[SCAN] SnGeSSe3 in Pm, ultrathin sheet, 2 layers: computed bandgap energy = 0.33 eV
[PET-OMAD-S (machine-learned potential)] NbWAl6 in P4/mmm, neutral vacant Al site (Va_Al) (next to 8 Al and 4 W), 32-atom cell, from the pure elements: formation energy = 1.05 eV